formula & space group & method & density of electronic states g(E) within roughly 0.2 eV on either side of the Fermi level [states/eV per atom] & direction-averaged Drude plasma frequency [eV] & ab-plane unscreened plasma frequency [eV] & Drude plasma energy ħω_p along the c axis [eV] & product of resistivity and electron mean free path, averaged over directions [10⁻¹⁶ Ω m²] & (ρλ)_ab [10⁻¹⁶ Ω m²] \\
\hline
Ti-Ta-Al compound Ti$_2$TaAl$_3$ & P$\bar{3}$m1 & DFT-r2SCAN & 0.590 & 3.562 & 3.338 & 3.972 & 15.89 & 17.13 \\